## H interstitial near the amorphous Al₂O₃/monolayer WSe₂ interface, 0.4 Å on the monolayer WSe₂ side of interface 2, bonded to 1 oxygen at charge +1 but to 2 aluminum at charge -1
HSE06+D3(BJ) results
remark: one site in one model; a metastable level; its depth differs with its charge; this method missed its lab check; includes rebonding
optical (0 → -1) transition level above the monolayer WSe₂ VBM: 1.43 eV
E_relax after vertical transition (0 → -1): 1.38 eV
offset ΔQ of the potential energy minima in the configuration coordinate diagram, 0/-1: 7.0 amu^½ Å

## vacancy on a W site near the interface of amorphous HfO₂ on monolayer WSe₂, 3.2 Å from interface 2 on the monolayer WSe₂ side, 6-fold Se-coordinated site
HSE06+D3(BJ) results
remark: one site in one model; one charge is only metastable; this method missed its lab check
optical (+1 → 0) transition level above the monolayer WSe₂ VBM: 0.14 eV
E_relax after vertical transition (+1 → 0): 0.22 eV
optical (0 → +1) transition level above the monolayer WSe₂ VBM: -0.42 eV
E_relax after vertical transition (0 → +1): 0.34 eV
offset ΔQ of the potential energy minima in the configuration coordinate diagram, +1/0: 4.2 amu^½ Å